First-principles data

When MnCr7 (space group I4/mmm) is calculated with PBEsol (remark: doubtful), the C33 is 497.0 GPa, the C44 is 108.8 GPa, the maximum atom-resolved spin moment is 0.656 Bohr magnetons, the polycrystalline Poisson's ratio ν (Hill average) is 0.267, the polycrystalline longitudinal sound velocity is 7.373 km/s and the polycrystalline transverse sound velocity is 4.158 km/s.
When tetragonal ZrRh₂Cu (space group P4/mmm) is calculated with vdW-DF-cx, the density of electronic states g(E) within roughly 0.2 eV on either side of the Fermi level is 0.851 states/eV per atom and the average band velocity magnitude at EF is 3.023 10⁵ m/s.
We ran r²SCAN on Y4S2TeSeH4 (space group C2/m) and found that its mh* (harmonic average over directions) is 0.272 m_e.
When Ag4I3Cl (space group Pm-3m) is calculated with vdW-DF3-opt2, the bulk modulus is 44 GPa.
When Sr2Au3Pb (space group R-3m) is calculated with PET-OMat-S (machine-learned potential), the bulk modulus is 50 GPa.
When CuTi2As3 (space group P-4m2) is calculated with PBEsol (remark: without LO-TO splitting), the highest optical phonon frequency at Γ is 297 cm⁻¹.
We ran HSE06 on tetragonal HfTiWN₃ (space group I4mm) (remark: doubtful: it includes the strain energy of another functional's geometry) and found that its formation energy from the elements is -1.12 eV atom⁻¹.
When rhombohedral aluminum oxide (space group R3m) (+2.4% biaxial strain in the (10-10) plane) is calculated with HSE06, the calculated smallest direct gap is 5.852 eV, the elastic strain energy is 11.39 meV per atom and the average in-plane normal stress (+ tensile, − compressive) is 8.333 GPa. When unstrained Al2O3 (α, corundum, R-3c) is measured, the band gap is 8.75 eV.
We ran PBEsol on orthorhombic gold diantimonide (space group Pnnm) (remark: without LO-TO splitting) and found that its highest optical phonon frequency at Γ is 165 cm⁻¹.
We ran PBEsol+D3 on tetragonal Al₅As₂Sb₃ (space group I4̄m2) (+2% biaxial strain in the (001) plane) and found that its calculated smallest direct gap is 0.719 eV.
We ran PBEsol on W3Si5Ge (space group C2) and found that its polycrystalline shear modulus in the Voigt-Reuss-Hill approximation is 148.2 GPa, its Hill Young's modulus EH is 365.1 GPa, its highest Γ-point phonon frequency of the simulation cell is 414.1 cm⁻¹, its energy of mixing ΔE_mix (reference states: WSi₂ and WGe₂, both in space group P6222) is 15.35 meV per atom, its polycrystalline Poisson's ratio ν (Hill average) is 0.231 and its polycrystalline longitudinal sound velocity is 6.387 km/s.
When hexagonal TiCd₂ (space group P6/mmm) is calculated with PBEsol, the lowest zone-centre optic mode frequency (negative when imaginary) is 41.71 cm⁻¹.
When monoclinic NaGaAs (space group C2/m) (-3% biaxial strain in the (001) plane) is calculated with B3LYP (remark: without LO-TO splitting), the highest optical phonon frequency at Γ is 274 cm⁻¹.
We ran SevenNet-l3i5 (machine-learned potential) on rhombohedral BaInCu₂ (space group R3m) and found that its lowest zone-centre optic mode frequency (negative when imaginary) is 56.16 cm⁻¹.
When MgMoO4 (space group C2/c) is calculated with r²SCAN (remark: doubtful: it includes the strain energy of another functional's geometry), the formation energy from the elements is -2.50 eV atom⁻¹. Experimentally, MgMoO4 (C2/m) has a formation enthalpy of -329.9 kcal/mol (298 K).
We ran MACE-MPA-0 (machine-learned potential) on Ti6Al2O (space group Fm-3m) and found that its polycrystalline shear modulus in the Voigt-Reuss-Hill approximation is 41.49 GPa, its Hill Young's modulus EH is 113.9 GPa, its C11 is 161.3 GPa, its C12 is 141.7 GPa, its C44 is 96.30 GPa and its polycrystalline Poisson's ratio ν (Hill average) is 0.372.
We ran PBEsol on monoclinic In₂Ge₂ScGaSe₆ (space group C2) (remark: without LO-TO splitting) and found that its highest optical phonon frequency at Γ is 214 cm⁻¹.
When orthorhombic K₂PtSe₂ (space group Immm) (+1.5% shear strain between [100] and [010]) is calculated with PBEsol, the elastic strain energy is 0.342 meV per atom and the shear stress component is 0.276 GPa.
We ran PBEsol on RbHgBiBr6 (space group P312) and found that its formation energy from the elements is -1.01 eV atom⁻¹.
When cubic MgY₂In (space group Fm3̄m) is calculated with r²SCAN, the density of electronic states g(E) within roughly 0.2 eV on either side of the Fermi level is 0.649 states/eV per atom, the average band velocity magnitude at EF is 3.364 10⁵ m/s, the polycrystalline shear modulus in the Voigt-Reuss-Hill approximation is 31.57 GPa, the Hill Young's modulus EH is 79.62 GPa, the C11 is 72.28 GPa and the C12 is 47.18 GPa.
We ran PBEsol on monoclinic Rb₂BaCd₂O₄ (space group C2/m) and found that its Debye temperature from elastic wave velocities is 241.9 K.
We ran evGW@r2SCAN on CuAlSe2 (space group P42/m) and found that its calculated smallest direct gap is 4.592 eV. Experiment gives CuAlSe2 (I-42d) a band gap of 2.6 eV.
When rhombohedral Na₂BaSnCl₆ (space group R3) is calculated with HSE06+BSE, the EB of the lowest-lying direct exciton is 0.913 eV, the photon energy of the first optically allowed exciton resonance is 3.858 eV and the n at 589 nm including e–h interaction is 2.018.
We ran PET-OMAD-S (machine-learned potential) on TaSi (space group P-6m2) and found that its V/N is 15.6 Å³ per atom.